When gaseous AuH⁻ (doublet, anion of: gold monohydride) is calculated with ωB97X-D3(BJ), the Au-H distance is 1.643 Å.